GaMgPtRh (F-43m) was studied in DFT-r2SCAN, where its electronic density of states N(E_F) with SO coupling equals 0.46 per eV per atom.
Within DFT-r2SCAN, Mo2V2W3 (C2/m) is found to have an electronic density of states N(E_F) with SO coupling of 0.47 per eV per atom.
MoSnTi (I4/mmm) was studied in DFT-r2SCAN, where its electronic density of states N(E_F) with SO coupling equals 0.86 per eV per atom.
N2TaY (P6_3/mmc) was studied in DFT-r2SCAN, where its electronic density of states N(E_F) with SO coupling equals 0.02 per eV per atom and its cohesive energy with SOC equals 6.92 eV/atom.
Within DFT-r2SCAN, Y4AuTe (Pnma) is found to have an electronic density of states N(E_F) with SO coupling of 0.70 per eV per atom.
ZrAuGe (Pnma) was studied in DFT-r2SCAN, where its electronic density of states N(E_F) with SO coupling equals 0.41 per eV per atom.
La7Sn3 (C2/m) was studied in DFT-r2SCAN, where its electronic density of states N(E_F) with SO coupling equals 1.05 per eV per atom.
Within DFT-r2SCAN, Cr5MnTa6 (Immm) is found to have an electronic density of states N(E_F) with SO coupling of 0.72 per eV per atom and a cohesive energy with SOC of 5.44 eV/atom.